First-principles data

Pb3HgSe3Te (space group R3m) by GFN1-xTB (tight binding) (remark: doubtful: the cell is unstable against strain in DFT) -> arithmetic mean of the Voigt and Reuss shear moduli 39.72 GPa, Hill-averaged Young's modulus 103.3 GPa, single-crystal elastic constant C11 129.6 GPa, single-crystal elastic constant C12 48.49 GPa, single-crystal elastic constant C13 75.33 GPa, single-crystal elastic constant C33 122.8 GPa
Ti4AsSbBi2 (space group P2/m) by PET-MAD-S 1.6 (machine-learned potential) -> arithmetic mean of the Voigt and Reuss shear moduli 39.71 GPa, Hill-averaged Young's modulus 103.2 GPa, Poisson's ratio (Voigt–Reuss–Hill average) 0.300, vL (polycrystal) 4.206 km/s, transverse sound velocity vt of the polycrystalline aggregate 2.249 km/s, Debye temperature from elastic constants 269.8 K
CsLi2P (space group Pmmn) by PET-OMat-S (machine-learned potential) -> arithmetic mean of the Voigt and Reuss shear moduli 11.90 GPa, Hill-averaged Young's modulus 29.44 GPa, Poisson's ratio (Voigt–Reuss–Hill average) 0.237, vL (polycrystal) 3.451 km/s, transverse sound velocity vt of the polycrystalline aggregate 2.025 km/s, Debye temperature from elastic constants 227.3 K
NiCN2 (space group R-3m) by PET-OMat-S (machine-learned potential) -> arithmetic mean of the Voigt and Reuss shear moduli 50.09 GPa, Hill-averaged Young's modulus 134.5 GPa, single-crystal elastic constant C11 185.8 GPa, single-crystal elastic constant C12 74.56 GPa, single-crystal elastic constant C13 112.0 GPa, single-crystal elastic constant C33 441.9 GPa
Sc3SeS2 (space group Immm) by MACE-MPA-0 (machine-learned potential) -> arithmetic mean of the Voigt and Reuss shear moduli 50.40 GPa, Hill-averaged Young's modulus 127.0 GPa, Poisson's ratio (Voigt–Reuss–Hill average) 0.260, vL (polycrystal) 6.120 km/s, transverse sound velocity vt of the polycrystalline aggregate 3.485 km/s, Debye temperature from elastic constants 435.8 K
HfTa2Ru3 (space group P4/mmm) by MACE-MPA-0 (machine-learned potential) (remark: doubtful: the cell is unstable against strain in DFT) -> arithmetic mean of the Voigt and Reuss shear moduli 17.36 GPa, Hill-averaged Young's modulus 50.59 GPa, single-crystal elastic constant C11 201.7 GPa, single-crystal elastic constant C12 201.3 GPa, single-crystal elastic constant C13 182.7 GPa, single-crystal elastic constant C33 209.8 GPa
Cd5ZnS4Te2 (space group P3m1) by Stillinger-Weber (force field) -> arithmetic mean of the Voigt and Reuss shear moduli 29.81 GPa, Hill-averaged Young's modulus 77.06 GPa, single-crystal elastic constant C11 103.8 GPa, single-crystal elastic constant C12 41.54 GPa, single-crystal elastic constant C13 40.38 GPa, single-crystal elastic constant C33 104.7 GPa
BeZn4S5 (space group R3m) by PET-OMAD-S (machine-learned potential) -> arithmetic mean of the Voigt and Reuss shear moduli 36.42 GPa, Hill-averaged Young's modulus 94.65 GPa, single-crystal elastic constant C11 132.9 GPa, single-crystal elastic constant C12 53.97 GPa, single-crystal elastic constant C13 45.49 GPa, single-crystal elastic constant C33 153.0 GPa
zircon-type ScVO4 by DFT (PBEsol) -> arithmetic mean of the Voigt and Reuss shear moduli 47.10 GPa, Hill-averaged Young's modulus 128.8 GPa, single-crystal elastic constant C11 271.3 GPa, single-crystal elastic constant C12 86.01 GPa, single-crystal elastic constant C13 109.1 GPa
TiAgCu4 (space group F-43m) by EAM (force field) -> arithmetic mean of the Voigt and Reuss shear moduli 46.93 GPa, Hill-averaged Young's modulus 123.8 GPa, single-crystal elastic constant C11 158.3 GPa, single-crystal elastic constant C12 91.20 GPa, single-crystal elastic constant C44 58.76 GPa, Poisson's ratio (Voigt–Reuss–Hill average) 0.318
MgNb2S6 (space group C2/m) by DFT (r2SCAN) -> arithmetic mean of the Voigt and Reuss shear moduli 11.96 GPa, Hill-averaged Young's modulus 31.27 GPa, Poisson's ratio (Voigt–Reuss–Hill average) 0.307, vL (polycrystal) 3.878 km/s, transverse sound velocity vt of the polycrystalline aggregate 2.045 km/s
WCoCuAl (space group P4mm) by PET-OMat-S (machine-learned potential) -> arithmetic mean of the Voigt and Reuss shear moduli 76.35 GPa, Hill-averaged Young's modulus 201.4 GPa, Poisson's ratio (Voigt–Reuss–Hill average) 0.319, vL (polycrystal) 5.189 km/s, transverse sound velocity vt of the polycrystalline aggregate 2.676 km/s, Debye temperature from elastic constants 379.6 K
Ti3Ru3IrRh2Al3 (space group Imm2) by DFT (PBEsol) -> arithmetic mean of the Voigt and Reuss shear moduli 131.9 GPa, Hill-averaged Young's modulus 332.9 GPa, max. Γ phonon freq. (computed cell) 367.0 1/cm, mixing energy relative to TiRuRhAl and TiRuIrAl in the F-43m structure 0.397 meV/atom, Poisson's ratio (Voigt–Reuss–Hill average) 0.262, vL (polycrystal) 6.611 km/s
MgAuAl4 (space group C2/m) by EAM (force field) -> arithmetic mean of the Voigt and Reuss shear moduli 9.28 GPa, Hill-averaged Young's modulus 26.86 GPa, Poisson's ratio (Voigt–Reuss–Hill average) 0.447, vL (polycrystal) 4.301 km/s, transverse sound velocity vt of the polycrystalline aggregate 1.334 km/s, Debye temperature from elastic constants 174.4 K
Cs3KAu2P2 (space group Pm) by PET-OMat-S+D3(BJ) (machine-learned potential) -> arithmetic mean of the Voigt and Reuss shear moduli 6.59 GPa, Hill-averaged Young's modulus 17.75 GPa, Poisson's ratio (Voigt–Reuss–Hill average) 0.345, vL (polycrystal) 2.217 km/s, transverse sound velocity vt of the polycrystalline aggregate 1.077 km/s, Debye temperature from elastic constants 112.8 K
Fr2CsI3Cl6 (space group C2/m) by PET-MAD-S 1.6 (machine-learned potential) -> arithmetic mean of the Voigt and Reuss shear moduli 9.17 GPa, Hill-averaged Young's modulus 23.43 GPa, max. Γ phonon freq. (computed cell) 257.5 1/cm, mixing energy relative to FrICl2 and CsICl2 in the R-3m structure -2.291 meV/atom, Poisson's ratio (Voigt–Reuss–Hill average) 0.277, vL (polycrystal) 2.547 km/s
ZrSi2C3 (space group Imm2) by DFT (PBEsol) -> arithmetic mean of the Voigt and Reuss shear moduli 58.08 GPa, Hill-averaged Young's modulus 157.9 GPa, Poisson's ratio (Voigt–Reuss–Hill average) 0.359, vL (polycrystal) 7.915 km/s, transverse sound velocity vt of the polycrystalline aggregate 3.711 km/s
Ag2O3 (space group Fdd2) by PET-OMAD-S (machine-learned potential) -> arithmetic mean of the Voigt and Reuss shear moduli 35.53 GPa, Hill-averaged Young's modulus 93.99 GPa, Poisson's ratio (Voigt–Reuss–Hill average) 0.323, vL (polycrystal) 4.367 km/s, transverse sound velocity vt of the polycrystalline aggregate 2.233 km/s, Debye temperature from elastic constants 322.7 K
LiYPtSn (space group F-43m) by PET-OMat-S+D3(BJ) (machine-learned potential) -> arithmetic mean of the Voigt and Reuss shear moduli 59.73 GPa, Hill-averaged Young's modulus 150.5 GPa, single-crystal elastic constant C11 159.0 GPa, single-crystal elastic constant C12 77.29 GPa, single-crystal elastic constant C44 77.06 GPa, Poisson's ratio (Voigt–Reuss–Hill average) 0.260
Ca2PdZnP2 (space group P-6m2) by MACE-MPA-0 (machine-learned potential) -> arithmetic mean of the Voigt and Reuss shear moduli 27.79 GPa, Hill-averaged Young's modulus 71.90 GPa, single-crystal elastic constant C11 133.0 GPa, single-crystal elastic constant C12 70.48 GPa, single-crystal elastic constant C13 30.74 GPa, single-crystal elastic constant C33 58.46 GPa
KGaH (space group R-3m) by MACE-MPA-0 (machine-learned potential) -> arithmetic mean of the Voigt and Reuss shear moduli 12.31 GPa, Hill-averaged Young's modulus 30.69 GPa, single-crystal elastic constant C11 42.57 GPa, single-crystal elastic constant C12 12.73 GPa, single-crystal elastic constant C13 13.00 GPa, single-crystal elastic constant C33 24.92 GPa
Ga2Al2AsSb3 (space group Cm) by PET-OMat-S (machine-learned potential) -> arithmetic mean of the Voigt and Reuss shear moduli 30.36 GPa, Hill-averaged Young's modulus 75.63 GPa, Poisson's ratio (Voigt–Reuss–Hill average) 0.245, Vickers hardness (empirical model) 4.585 GPa, vL (polycrystal) 4.410 km/s, transverse sound velocity vt of the polycrystalline aggregate 2.562 km/s
InGaB3N5 (space group Cm) by MACE-MPA-0 (machine-learned potential) -> arithmetic mean of the Voigt and Reuss shear moduli 123.7 GPa, Hill-averaged Young's modulus 316.6 GPa, Poisson's ratio (Voigt–Reuss–Hill average) 0.280, vL (polycrystal) 8.477 km/s, transverse sound velocity vt of the polycrystalline aggregate 4.687 km/s, Debye temperature from elastic constants 762.9 K
LiIn3Sb2Te2 (space group P-4m2) by SevenNet-0 (machine-learned potential) -> arithmetic mean of the Voigt and Reuss shear moduli 10.71 GPa, Hill-averaged Young's modulus 28.43 GPa, single-crystal elastic constant C11 47.63 GPa, single-crystal elastic constant C12 17.45 GPa, single-crystal elastic constant C13 21.20 GPa, single-crystal elastic constant C33 33.69 GPa
Ra2LaPO6 (space group Fm-3m) by DFT (PBEsol) -> arithmetic mean of the Voigt and Reuss shear moduli 72.86 GPa, Hill-averaged Young's modulus 187.8 GPa, Poisson's ratio (Voigt–Reuss–Hill average) 0.289, vL (polycrystal) 5.388 km/s, transverse sound velocity vt of the polycrystalline aggregate 2.936 km/s
RuCu8 (space group I4/mmm) by PET-OMat-S (machine-learned potential) -> arithmetic mean of the Voigt and Reuss shear moduli 49.41 GPa, Hill-averaged Young's modulus 133.9 GPa, single-crystal elastic constant C11 233.8 GPa, single-crystal elastic constant C12 87.56 GPa, single-crystal elastic constant C13 141.4 GPa, single-crystal elastic constant C33 175.5 GPa
MgPbSn2S3Se (space group Pm) by DFT (PBEsol) -> arithmetic mean of the Voigt and Reuss shear moduli 21.01 GPa, Hill-averaged Young's modulus 54.37 GPa, Poisson's ratio (Voigt–Reuss–Hill average) 0.294, vL (polycrystal) 3.580 km/s, transverse sound velocity vt of the polycrystalline aggregate 1.934 km/s, Debye temperature from elastic constants 223.4 K
In2TeS4 (space group C2/m) by PET-MAD-S 1.6+D3(BJ) (machine-learned potential) -> arithmetic mean of the Voigt and Reuss shear moduli 12.59 GPa, Hill-averaged Young's modulus 31.67 GPa, Poisson's ratio (Voigt–Reuss–Hill average) 0.258
Ag2CdGeS2Se2 (space group C2) by DFT (PBEsol) -> arithmetic mean of the Voigt and Reuss shear moduli 16.13 GPa, Hill-averaged Young's modulus 44.30 GPa, max. Γ phonon freq. (computed cell) 353.4 1/cm, Poisson's ratio (Voigt–Reuss–Hill average) 0.373, vL (polycrystal) 3.836 km/s, transverse sound velocity vt of the polycrystalline aggregate 1.725 km/s
Cs4Ca2MgZnAs4 (space group I-42m) by PET-OMat-S (machine-learned potential) -> arithmetic mean of the Voigt and Reuss shear moduli 11.01 GPa, Hill-averaged Young's modulus 27.48 GPa, max. Γ phonon freq. (computed cell) 250.8 1/cm, mixing energy relative to Cs2CaMgAs2 and Cs2CaZnAs2 in the P-4m2 structure 2.741 meV/atom, Poisson's ratio (Voigt–Reuss–Hill average) 0.248, vL (polycrystal) 2.845 km/s
BaCaZnMg (space group F-43m) by PET-OMat-S (machine-learned potential) -> arithmetic mean of the Voigt and Reuss shear moduli 10.94 GPa, Hill-averaged Young's modulus 27.72 GPa, single-crystal elastic constant C11 30.30 GPa, single-crystal elastic constant C12 14.61 GPa, single-crystal elastic constant C44 13.67 GPa, Poisson's ratio (Voigt–Reuss–Hill average) 0.267
Ba2PCl (space group R-3m) by DFT (PBEsol) -> arithmetic mean of the Voigt and Reuss shear moduli 17.20 GPa, Hill-averaged Young's modulus 43.52 GPa, single-crystal elastic constant C11 60.14 GPa, single-crystal elastic constant C12 19.86 GPa, single-crystal elastic constant C13 21.35 GPa